Crystal, Symmetry, Case, Theory, Electron affinity [eV]
trigonal Al₂CaGe₂, P-3m1, "(11-20) facet, film thickness 4.2 Å", PBEsol+D3(BJ), 3.62
rhombohedral Li₄P₂Sr, R-3m, "(10-10) facet, film thickness 6.1 Å", PBEsol, 2.88
monoclinic Mg₂O₈Ti₃, C2/m, "(1 0 0) facet, film thickness 14.6 Å", PBEsol, 3.27
HfS₅Se₃Sn₃, -, ultrathin sheet, PBEsol, 5.82